DFT results

Q: What does harmonic transition-state theory on RPBE//rev-vdW-DF2 give for the reaction HCOOH* → HCO* + OH* on Ru(10-15) precovered with 1.2 dmbd per nm² (1.69 nm² cell, dmbd: 2,3-dimethylbutadiene)?
A: The log10 of the backward rate constant in site⁻¹ s⁻¹ at 300 °C and unit coverages is 2.0.